* TaAsP (space group C2/m), neutral As-on-Ta antisite, 36-atom cell: DFT (PBEsol) D(E) averaged from about 0.4 eV below to about 0.4 eV above E$_{F}$ 0.242 states/eV per atom
* (100)-oriented tetragonal zirconium dioxide surface, 3.6 Å thick film: PBE0@PBE theoretical electronic band gap 6.13 eV; vs observed: bulk ZrO2 (tetragonal, P42/nmc): band gap 5.8 eV
* W2Mo2Ge3Si5 (space group Pm), neutral Mo vacancy (next to 5 Ge and 5 Si), 24-atom cell: DFT (r2SCAN) mean radial shift ⟨Δr⟩ of the defect's first neighbours (negative if inward) -0.050 Å, maximum atomic displacement in the host lattice 0.108 Å
* AlIn5As6 (space group Cm): DFT (PBEsol) mean atomic volume 27.3 Å3/atom